Simulation summary

diamond cubic Si in Fd-3m, Mg on Si's site, charge 0, spin 1, about C3v symmetry, nucleus: Si with 4 Si at 2.35 to 2.36 Å, 3.69 Å from the atom with the most spin, mean of 6 alike by r²SCAN on HSE06 geometries → Voronoi spin population of the atom 0.033 electrons
low quartz (silica), chromium substitutional on silicon, charge -1, spin 3/2, about C2 symmetry, nucleus: Si with 4 O at 1.57 to 1.63 Å, 3.2 Å from the atom with the most spin, mean of 2 alike by DD-PBE0 on HSE06 geometries → Voronoi spin population of the atom 0.007 electrons